| formula | case | theory | remark | ∠(Si–O–Si) [°] |
|---|---|---|---|---|
| 4H-SiC | F at an interstitial site complexed with O replacing C (F_i–O_C), 4H polytype, charge 0, Cs symmetry, atom: the defect's O, with 2 Si as neighbours | r2SCAN | may depend on the cell's size and k-points | 152 |